Calculated properties

Calculations on Be$_2$AsN$_3$ (Cmc2$_1$) with HSE06 hybrid DFT yield a calculated E$_g$^dir of 5.57 eV, a calculated band gap with SOC of 5.16 eV, a calculated density of 4.39 g/cm^3 and an energy relative to competing phases of 30 meV atom⁻¹.